Calculated properties

Compound  Method  Remark  Reaction energy (each species adsorbed separately) [eV]
splitting of WO(OH)* into WO* and OH* on the tetragonal WSi2(112) surface with silicon as the outermost layer  optB88-vdW//rev-vdW-DF2  this method puts whole depositions too far uphill  -0.26